[HSE] KMnSnCl₅ (C2/c): calculated minimum direct energy gap = 4.01 eV, bandgap calculated with spin–orbit coupling (SOC) = 3.84 eV
[HSE] Ca₃VN₃ (Cmcm): calculated minimum direct energy gap = 1.89 eV, bandgap calculated with spin–orbit coupling (SOC) = 1.89 eV
[r²SCAN] SrCl₂F₂ (C2/m): calculated minimum direct energy gap = 3.31 eV
[HSE] Na₂Ni₂PtO₆ (C2/m): calculated minimum direct energy gap = 2.14 eV, bandgap calculated with spin–orbit coupling (SOC) = 2.02 eV
[HSE] PbGe₂I₆ (R3̄m): calculated minimum direct energy gap = 2.54 eV, bandgap calculated with spin–orbit coupling (SOC) = 2.28 eV, calculated min. direct gap (incl. SOC) = 2.28 eV
[HSE] Ba2Si (Pnma): calculated minimum direct energy gap = 0.30 eV, bandgap calculated with spin–orbit coupling (SOC) = 0.31 eV, calculated min. direct gap (incl. SOC) = 0.31 eV
[HSE] Mn₂Sb₃O₅I₃ (P1̄): calculated minimum direct energy gap = 2.81 eV, bandgap calculated with spin–orbit coupling (SOC) = 2.70 eV
[HSE] Ag2HgF4 (Imma): calculated minimum direct energy gap = 1.83 eV, bandgap calculated with spin–orbit coupling (SOC) = 1.76 eV, calculated min. direct gap (incl. SOC) = 1.78 eV
[r²SCAN] Yb2NCl3 (P-1): calculated minimum direct energy gap = 0.16 eV, bandgap calculated with spin–orbit coupling (SOC) = 0.00 eV
[HSE] RbMoCl₆ (C2/c): calculated minimum direct energy gap = 1.29 eV
[HSE] KLiMoCl₆ (Cc): calculated minimum direct energy gap = 1.57 eV
[r²SCAN] RbNdP₄O₁₂ (rubidium neodymium tetraphosphate) (C2/c) (remark: 4f levels left out): calculated minimum direct energy gap = 6.24 eV
[HSE] BiF₅ (bismuth(V) fluoride) (C2/c): calculated minimum direct energy gap = 4.29 eV, bandgap calculated with spin–orbit coupling (SOC) = 4.24 eV, calculated min. direct gap (incl. SOC) = 4.33 eV
[HSE] GaTiV₂O₆ (R3): calculated minimum direct energy gap = 1.31 eV
[HSE] Rb₃Cu₂PdF₉ (P3̄m1): calculated minimum direct energy gap = 2.80 eV
[HSE] Ba₃VO₅ (I4/mcm): calculated minimum direct energy gap = 2.54 eV
[HSE] Cs₂EuH₄ (I4/mmm): calculated minimum direct energy gap = 2.06 eV
[HSE] BaSrZn₂O₂Te₂ (P3m1): calculated minimum direct energy gap = 2.96 eV, bandgap calculated with spin–orbit coupling (SOC) = 2.68 eV, calculated min. direct gap (incl. SOC) = 2.68 eV
[HSE] CaHgP₂O₇ (P1̄): calculated minimum direct energy gap = 4.40 eV, bandgap calculated with spin–orbit coupling (SOC) = 3.97 eV, calculated min. direct gap (incl. SOC) = 4.38 eV
[HSE] Cs₂Hg₃Br₈ (C2/m): calculated minimum direct energy gap = 3.74 eV, bandgap calculated with spin–orbit coupling (SOC) = 3.54 eV, calculated min. direct gap (incl. SOC) = 3.60 eV
[GW (G0W0 from r2SCAN)] NiTa₂O₆ (nickel tantalate) (P4₂/mnm): calculated minimum direct energy gap = 3.96 eV, bandgap calculated with spin–orbit coupling (SOC) = 3.89 eV, QP weight at the VBM = 0.68, quasiparticle weight at the conduction band minimum = 0.75
[GW (G0W0 from r2SCAN)] clinopyroxene CaZnGe₂O₆: calculated minimum direct energy gap = 5.51 eV, QP weight at the VBM = 0.78, quasiparticle weight at the conduction band minimum = 0.84, bandgap calculated with spin–orbit coupling (SOC) = 5.34 eV, calculated min. direct gap (incl. SOC) = 5.51 eV
[HSE] SrPdO₂ (Cmme): calculated minimum direct energy gap = 0.66 eV, bandgap calculated with spin–orbit coupling (SOC) = 0.63 eV, calculated min. direct gap (incl. SOC) = 0.66 eV
[HSE] Eu₂SAt₂ (R3̄m): calculated minimum direct energy gap = 1.75 eV
[HSE] Rb₃PaSe₄ (Cmmm): calculated minimum direct energy gap = 2.42 eV, bandgap calculated with spin–orbit coupling (SOC) = 1.97 eV, calculated min. direct gap (incl. SOC) = 2.19 eV
[HSE] KCdCl₃ (potassium trichlorocadmate) (Pnma): calculated minimum direct energy gap = 5.23 eV, bandgap calculated with spin–orbit coupling (SOC) = 5.06 eV
[r2SCAN+U] TlNiPdF₅ (Imma): calculated minimum direct energy gap = 0.69 eV, bandgap calculated with spin–orbit coupling (SOC) = 0.68 eV
[HSE] AlSnBrCl₄ (C2/m): calculated minimum direct energy gap = 4.28 eV, bandgap calculated with spin–orbit coupling (SOC) = 4.17 eV, calculated min. direct gap (incl. SOC) = 4.22 eV
[HSE] KLuNiO₃ (Cmcm): calculated minimum direct energy gap = 3.44 eV
[HSE] CsI₂ (C2/m): calculated minimum direct energy gap = 2.03 eV, bandgap calculated with spin–orbit coupling (SOC) = 1.92 eV, calculated min. direct gap (incl. SOC) = 1.94 eV
[HSE] Cd₂Co₃O₈ (P1̄): calculated minimum direct energy gap = 2.44 eV
[r2SCAN+rVV10] AgBi(IO3)4 (Cc): calculated minimum direct energy gap = 2.62 eV, bandgap calculated with spin–orbit coupling (SOC) = 2.22 eV